Si–Si oxidation by ClO⁻(aq) in silicon modeled as the Si(SiH₃)₃-SiH₃ cluster, stepwise oxidative pathway, 1 M etchant, 3 added explicit waters
functional: ωB97M-V/SMD//B3LYP-D4
remark: this method missed its lab check
ΔE_elec of the reactant complex vs. separated reactants: -31.7 kJ/mol
bond-intact intermediate electronic energy relative to separated reactants: -30.5 kJ/mol
electronic energy of the second transition state relative to the separated reactants (Si-O forms, Si-Si breaks and O-Cl breaks): -17.5 kJ/mol
electronic energy of the post-reaction complex with respect to the separated reactants: -508.0 kJ/mol

the aqueous cleavage of the Ge-Ge bond of GeH(OH)2-GeH3 (a cluster model of germanium) by HF with H3O⁺, 3 further explicit waters, etchant at 1 mol/L, its parts already together, associative path
functional: ωB97M-V/SMD//B3LYP-D4
remark: this method missed its lab check
ΔE_elec of the reactant complex vs. separated reactants: -57.0 kJ/mol
relative electronic energy of TS1 (Ge–F formation and 2 H transfers, separated reactants taken as zero): 1.1 kJ/mol
electronic energy of formation of the first intermediate (adduct) from the isolated reactants: 1.1 kJ/mol
electronic energy of TS2 (Ge–Ge bond cleavage) relative to separated reactants: 87.6 kJ/mol
electronic energy of the second intermediate (bond cleaved, new group on the central atom) relative to the separated reactants: 78.1 kJ/mol
third transition-state electronic energy for 2 hydrogen transfers, referenced to infinitely separated reactants: 93.1 kJ/mol

the aqueous cleavage of the Zr-O bond of Zr(OH)3-OZr(OH)3 (a cluster model of ZrO2) by F⁻, 2 further explicit waters, etchant at 1 mol/L, a path on which the metal first binds the new group
functional: ωB97M-V/SMD//B3LYP-D4
remark: this method missed its lab check; includes the metal's uptake of water; the metal may hold too few waters; forms with a further bridge, which can be much lower, were left out
ΔE_elec of the reactant complex vs. separated reactants: -119.2 kJ/mol
electronic energy of TS1 (Zr–F bond formation) relative to the isolated reactants: -95.6 kJ/mol
relative electronic energy of IM1 with the bond uncleaved and a new non-water group on the metal center (separated reactants as zero): -164.3 kJ/mol
electronic energy of the hydrogen-transfer transition state (TS2) referenced to the infinitely separated reactants: -107.9 kJ/mol
second-intermediate electronic energy (bond not yet cleaved, incoming non-water group coordinated to the metal, zero at infinitely separated reactants): -162.7 kJ/mol
E_elec(TS3, Zr–O cleavage) − ΣE_elec(isolated reactants): -115.8 kJ/mol

aqueous-phase Si–N bond breaking by H₃PO₄ in silicon nitride modeled by the Si(NH₂)₂(OH)-NHSiH₃ cluster, no added explicit water, 1 mol L⁻¹ etchant, associative reaction path
functional: ωB97M-V/SMD//B3LYP-D4
remark: this method missed its lab check
ΔE_elec of the reactant complex vs. separated reactants: -88.9 kJ/mol
electronic energy of the first transition state (Si–O bond formation with hydrogen transfer) with respect to the isolated reactants: -76.9 kJ/mol
electronic energy of formation of the first intermediate (adduct) from the isolated reactants: -150.5 kJ/mol
ΔE_elec of INT2 (adduct) vs. separated reactants: -114.0 kJ/mol
electronic energy ΔE of the third TS (transfer of H) measured from the isolated reactants: -99.1 kJ/mol
Eel(INT3, adduct) − Eel(separated reactants): -130.4 kJ/mol

cleavage of the Si-N bond in Si(OH)₂F-NHSiH₃ (Si3N4 cluster model) by aqueous HF in the presence of H₃PO₄, extra explicit H2O: 3, etchant: 1 mol/L, preassociated, mechanism: associative
functional: ωB97M-V/SMD//B3LYP-D4
remark: this method missed its lab check
ΔE_elec of the reactant complex vs. separated reactants: -47.5 kJ/mol
electronic energy of TS1 (Si–O bond formation) relative to the isolated reactants: -32.8 kJ/mol
electronic energy of formation of the first intermediate (adduct) from the isolated reactants: -69.0 kJ/mol
SCF energy of TS2 relative to the separated reactants, Si-F bond making with H transfer: -33.3 kJ/mol
ΔE_elec of INT2 (adduct) vs. separated reactants: -89.7 kJ/mol
E_elec(TS3, Si–O cleavage) − ΣE_elec(isolated reactants): -72.7 kJ/mol

the aqueous cleavage of the Ge-Si bond of Ge(SiH3)(OH)2-SiH3 (a cluster model of SiGe) by HF, no further explicit waters, etchant at 1 mol/L, direct path with no adduct
functional: ωB97M-V/SMD//B3LYP-D4
remark: this method missed its lab check
ΔE_elec of the reactant complex vs. separated reactants: -38.2 kJ/mol
electronic energy of the transition state with respect to the isolated reactants, Ge-F bond forming while Ge-Si breaks with a single H transfer: 148.4 kJ/mol
electronic energy of the post-reaction complex with respect to the separated reactants: -78.1 kJ/mol

oxidative reaction between the ClO⁻ ion and the Si–H bond of SiH(GeH₃)₂–H (model cluster for SiGe) in aqueous medium, stepwise oxidative pathway, 1 M etchant, 3 added explicit waters
functional: ωB97M-V/SMD//B3LYP-D4
remark: this method missed its lab check
ΔE_elec of the reactant complex vs. separated reactants: -24.0 kJ/mol
electronic energy of TS1 (Si–O bond formation) relative to the isolated reactants: -18.0 kJ/mol
electronic energy of the adduct intermediate relative to the separated reactants: -22.0 kJ/mol
electronic energy of the second transition state relative to the separated reactants (H-O forms, Si-H breaks and O-Cl breaks): 41.9 kJ/mol
electronic energy of the post-reaction complex with respect to the separated reactants: -443.7 kJ/mol

wet-chemical Si-Ge bond oxidation in SiGe (Si(GeH₃)₂(OH)-GeH₃ cluster) by aqueous H₂O₂ containing NH₃, stepwise oxidation mechanism, with 3 additional explicit waters, etchant as a preformed complex at 1 M
functional: ωB97M-V/SMD//B3LYP-D4
remark: this method missed its lab check
ΔE_elec of the reactant complex vs. separated reactants: -47.1 kJ/mol
electronic energy of TS1 (Si–O bond formation) relative to the isolated reactants: -6.4 kJ/mol
electronic energy of the adduct intermediate relative to the separated reactants: -43.5 kJ/mol
electronic energy of the second transition state relative to the separated reactants, Ge-O forms, Si-Ge breaks, O-O breaks and H transfer: -17.4 kJ/mol
electronic energy of the post-reaction complex with respect to the separated reactants: -498.2 kJ/mol

the aqueous cleavage of the Si-N bond of Si(SiH3)2(NH2)-NHSiH3 (a cluster model of silicon-rich nitride) by water, 3 further explicit waters, in pure water, associative path
functional: ωB97M-V/SMD//B3LYP-D4
remark: this method missed its lab check
ΔE_elec of the reactant complex vs. separated reactants: -34.3 kJ/mol
electronic energy of the first transition state (Si–O bond formation with hydrogen transfer) with respect to the isolated reactants: 30.6 kJ/mol
electronic energy of formation of the first intermediate (adduct) from the isolated reactants: -59.1 kJ/mol
TS2 electronic energy (2 × H transfer, vs. free reactants): 24.7 kJ/mol
ΔE_elec of INT2 (adduct) vs. separated reactants: -20.4 kJ/mol
third-transition-state electronic energy ΔE measured from the isolated reactants (Si–N bond scission accompanied by H transfer): 4.3 kJ/mol

Si–Si oxidation by HO₂⁻(aq) in silicon modeled as the SiH(SiH₃)₂-SiH₃ cluster, stepwise oxidative pathway, 1 M etchant, 6 added explicit waters
functional: ωB97M-V/SMD//B3LYP-D4
remark: this method missed its lab check
ΔE_elec of the reactant complex vs. separated reactants: -33.7 kJ/mol
electronic energy of TS1 (Si–O bond formation) relative to the isolated reactants: -29.9 kJ/mol
bond-intact intermediate electronic energy relative to separated reactants: -44.4 kJ/mol
electronic energy of the second transition state relative to the separated reactants (2 Si-O bonds form, Si-Si breaks and O-O breaks): -0.7 kJ/mol
electronic energy of the post-reaction complex with respect to the separated reactants: -534.2 kJ/mol

aqueous Si-O scission with HF₂⁻ as the etching species (SiF₃-OSi(OH)₃ cluster for SiO₂), associative path, 1 extra explicit water, 1 M etchant
functional: ωB97M-V/SMD//B3LYP-D4
remark: this method missed its lab check; with so few waters the separated reactants lie too high, so the etchant seems too reactive
ΔE_elec of the reactant complex vs. separated reactants: -58.6 kJ/mol
electronic energy of TS1 (Si–F bond formation) relative to the isolated reactants: -61.2 kJ/mol
electronic energy of formation of the first intermediate (adduct) from the isolated reactants: -99.6 kJ/mol
SCF energy of TS2 relative to the separated reactants, Si-F bond making with H transfer: -74.3 kJ/mol
ΔE_elec of INT2 (adduct) vs. separated reactants: -93.6 kJ/mol
electronic energy ΔE of the third TS (transfer of H) measured from the isolated reactants: -77.6 kJ/mol

aqueous Si-N scission with H₂PO₄⁻ as the etching species (Si(CH₃)₃-NHSiH₃ cluster for SiCN), explicit solvation by 3 extra waters, 1 molar etchant, direct channel, not via an adduct
functional: ωB97M-V/SMD//B3LYP-D4
remark: this method missed its lab check
ΔE_elec of the reactant complex vs. separated reactants: -35.4 kJ/mol
electronic energy of the transition state relative to the separated reactants (Si-O forms and Si-N breaks): 20.7 kJ/mol
electronic energy of the post-reaction complex with respect to the separated reactants: -79.7 kJ/mol

Si-Si bond scission by HF(aq) in SiF₃-Si(SiH₃)₂GeH₃ (a molecular model of SiGe), 3 added explicit waters, c(etchant) = 1 mol/L, along the associative path
functional: ωB97M-V/SMD//B3LYP-D4
remark: this method missed its lab check
ΔE_elec of the reactant complex vs. separated reactants: -26.7 kJ/mol
electronic energy of the first transition state (Si–F bond formation with hydrogen transfer) with respect to the isolated reactants: -26.8 kJ/mol
electronic energy of formation of the first intermediate (adduct) from the isolated reactants: -61.6 kJ/mol
second-transition-state electronic energy ΔE measured from the isolated reactants (Si–O bond making): -22.3 kJ/mol
ΔE_elec of INT2 (adduct) vs. separated reactants: -38.5 kJ/mol
electronic energy of the third transition state relative to the separated reactants (Si-Si breaks and H transfer): 15.6 kJ/mol

Ge-Ge bond cleavage in GeH₂(OH)-GeH₃ (a cluster model of germanium) by NH₂O⁻ in aqueous solution, 3 added explicit waters, c(etchant) = 1 mol/L, along the associative path
functional: ωB97M-V/SMD//B3LYP-D4
remark: this method missed its lab check
ΔE_elec of the reactant complex vs. separated reactants: -48.7 kJ/mol
electronic energy of formation of the first intermediate (adduct) from the isolated reactants: -49.8 kJ/mol
electronic energy of TS2 (Ge–Ge bond cleavage) relative to separated reactants: 2.8 kJ/mol
electronic energy of the second intermediate (bond cleaved, new group on the central atom) relative to the separated reactants: -9.1 kJ/mol
electronic energy ΔE of the third TS (transfer of H) measured from the isolated reactants: 31.3 kJ/mol
electronic energy of the post-reaction complex with respect to the separated reactants: -42.4 kJ/mol

the aqueous cleavage of the Si-O bond of Si(GeH3)3-OH (a cluster model of SiGe) by HF, 3 further explicit waters, etchant at 1 mol/L, associative path
functional: ωB97M-V/SMD//B3LYP-D4
remark: this method missed its lab check
ΔE_elec of the reactant complex vs. separated reactants: -34.9 kJ/mol
relative electronic energy of TS1 (Si–F formation and 2 H transfers, separated reactants taken as zero): 1.5 kJ/mol
electronic energy of the adduct intermediate relative to the separated reactants: -4.5 kJ/mol
electronic energy of the second transition state (Si–O bond breaking with 2 hydrogen transfers) with respect to the isolated reactants: 5.6 kJ/mol
electronic energy of the post-reaction complex with respect to the separated reactants: -50.3 kJ/mol

breaking of the silicon–oxygen bond of Si(OSiH₃)(OH)F-OSiH₃, a cluster mimicking SiO₂, by the F⁻ anion with the NH₄⁺ cation in water, extra explicit H2O: 3, etchant: 1 mol/L, preassociated, mechanism: associative
functional: ωB97M-V/SMD//B3LYP-D4
remark: this method missed its lab check
ΔE_elec of the reactant complex vs. separated reactants: -50.5 kJ/mol
electronic energy of TS1 (Si–F bond formation) relative to the isolated reactants: -54.6 kJ/mol
electronic energy of formation of the first intermediate (adduct) from the isolated reactants: -75.3 kJ/mol
TS2 electronic energy (2 × H transfer, vs. free reactants): 0.7 kJ/mol
ΔE_elec of INT2 (adduct) vs. separated reactants: -2.5 kJ/mol
E_elec(TS3, Si–O cleavage) − ΣE_elec(isolated reactants): 1.1 kJ/mol

the aqueous cleavage of the Si-F bond of Si(OH)3-F by water, 4 further explicit waters, in pure water, associative path
functional: ωB97M-V/SMD//B3LYP-D4
remark: this method missed its lab check
ΔE_elec of the reactant complex vs. separated reactants: -55.4 kJ/mol
electronic energy of TS1 (Si–O bond formation) relative to the isolated reactants: -30.7 kJ/mol
electronic energy of formation of the first intermediate (adduct) from the isolated reactants: -40.0 kJ/mol
electronic energy of the hydrogen-transfer transition state (TS2) referenced to the infinitely separated reactants: -23.4 kJ/mol
ΔE_elec of INT2 (adduct) vs. separated reactants: -22.6 kJ/mol
E_elec(TS3, Si–F cleavage) − ΣE_elec(isolated reactants): 4.4 kJ/mol

wet-chemical Si-Ge bond oxidation in SiGe (SiH₃-GeH₃ cluster) by aqueous H₂O₂ containing HF, stepwise oxidation mechanism, with 3 additional explicit waters, etchant as a preformed complex at 1 M
functional: ωB97M-V/SMD//B3LYP-D4
remark: this method missed its lab check
ΔE_elec of the reactant complex vs. separated reactants: -14.8 kJ/mol
relative electronic energy of TS1 (Si–O formation and 4 H transfers, separated reactants taken as zero): 68.0 kJ/mol
electronic energy of the adduct intermediate relative to the separated reactants: 64.5 kJ/mol
electronic energy of the second transition state relative to the separated reactants (Ge-O forms, Si-Ge breaks, O-O breaks and 2 H transfers): 86.8 kJ/mol
electronic energy of the post-reaction complex with respect to the separated reactants: -459.3 kJ/mol

the aqueous cleavage of the Si-Ge bond of SiH(OH)2-GeH3 (a cluster model of SiGe) by HF with H3O⁺, 3 further explicit waters, etchant at 1 mol/L, its parts already together, associative path
functional: ωB97M-V/SMD//B3LYP-D4
remark: this method missed its lab check
ΔE_elec of the reactant complex vs. separated reactants: -36.8 kJ/mol
electronic energy of the first transition state (Si–F bond formation with hydrogen transfer) with respect to the isolated reactants: -4.3 kJ/mol
electronic energy of formation of the first intermediate (adduct) from the isolated reactants: -22.0 kJ/mol
electronic energy of the second saddle point (Si-Ge breaking) relative to the separated-reactant asymptote: 8.0 kJ/mol
electronic energy of the second intermediate (bond cleaved, new group on the central atom) relative to the separated reactants: -8.7 kJ/mol
third transition-state electronic energy for 2 hydrogen transfers, referenced to infinitely separated reactants: -4.1 kJ/mol

Si–N bond cleavage in Si(CH₃)₃-NHSiH₃ (SiCN cluster model) by HF with HCl in aqueous solution, direct reaction with 1 M pre-associated etchant without forming an adduct, 3 extra explicit solvent waters
functional: ωB97M-V/SMD//B3LYP-D4
remark: this method missed its lab check
ΔE_elec of the reactant complex vs. separated reactants: -80.9 kJ/mol
apparent electronic barrier ΔE‡ from the separated reactants, Si-F forms, Si-N breaks and 2 H transfers: -50.2 kJ/mol
electronic energy of the post-reaction complex with respect to the separated reactants: -132.0 kJ/mol

the aqueous cleavage of the Al-Sb bond of AlCl2(H2O)-SbH2 (a cluster model of AlSb) by OH⁻, 3 further explicit waters, etchant at 1 mol/L, hydrolysis
functional: ωB97M-V/SMD//B3LYP-D4
remark: this method missed its lab check; includes the metal's uptake of water; the metal may hold too few waters
ΔE_elec of the reactant complex vs. separated reactants: -152.9 kJ/mol
electronic energy of the first transition state relative to the separated reactants (Al-Sb breaks): -127.5 kJ/mol
electronic energy of the intermediate relative to the separated reactants (with the bond broken and no new group other than water on the metal): -145.0 kJ/mol
electronic energy of the hydrogen-transfer transition state (TS2) referenced to the infinitely separated reactants: -129.4 kJ/mol
electronic energy of the post-reaction complex with respect to the separated reactants: -210.8 kJ/mol

the aqueous cleavage of the Ta-N bond of TaO(OH)2-NHTaO(OH)2 (a cluster model of the oxidised surface of a nitride of Ta) by H2O2 (keeping its O-O bond), 3 further explicit waters, etchant at 1 mol/L, a path on which the metal first binds the new group
functional: ωB97M-V/SMD//B3LYP-D4
remark: this method missed its lab check; includes the metal's uptake of water; the metal may hold too few waters; forms with a further bridge, which can be much lower, were left out
ΔE_elec of the reactant complex vs. separated reactants: -184.3 kJ/mol
electronic energy of TS1 (Ta–O bond formation) relative to the isolated reactants: -173.5 kJ/mol
relative electronic energy of IM1 with the bond uncleaved and a new non-water group on the metal center (separated reactants as zero): -190.9 kJ/mol
second-intermediate electronic energy (bond not yet cleaved, incoming non-water group coordinated to the metal, zero at infinitely separated reactants): -192.6 kJ/mol
E_elec(TS3, Ta–N cleavage) − ΣE_elec(isolated reactants): -147.3 kJ/mol

the aqueous cleavage of the Ga-N bond of GaCl2(H2O)-NH2 (a cluster model of GaN) by H3PO4, 3 further explicit waters, etchant at 1 mol/L, a path on which the metal first binds the new group
functional: ωB97M-V/SMD//B3LYP-D4
remark: this method missed its lab check; includes the metal's uptake of water; the metal may hold too few waters
ΔE_elec of the reactant complex vs. separated reactants: -72.4 kJ/mol
electronic energy of the second saddle point (Ga-N breaking) relative to the separated-reactant asymptote: -13.5 kJ/mol

the aqueous cleavage of the Ge-N bond of GeF3-NH2 (a cluster model of the oxidised surface of a nitride of Ge) by H3PO4, 3 further explicit waters, etchant at 1 mol/L, associative path
functional: ωB97M-V/SMD//B3LYP-D4
remark: this method missed its lab check
ΔE_elec of the reactant complex vs. separated reactants: -33.0 kJ/mol
electronic energy of the first transition state (Ge–O bond formation with hydrogen transfer) with respect to the isolated reactants: -29.9 kJ/mol
electronic energy of formation of the first intermediate (adduct) from the isolated reactants: -123.0 kJ/mol
second-transition-state electronic energy ΔE measured from the isolated reactants (Ge–O bond making): -106.3 kJ/mol
ΔE_elec of INT2 (adduct) vs. separated reactants: -172.0 kJ/mol
electronic energy of the third transition state relative to the separated reactants, Ge-N breaks and 3 H transfers: -77.3 kJ/mol